Li2GeS3 [Imm2] | HSE | calculated band gap 2.3 eV
Ca3SbBr2Cl [#123] | GW (G₀W₀@HSE06) | calculated band gap 3.7 eV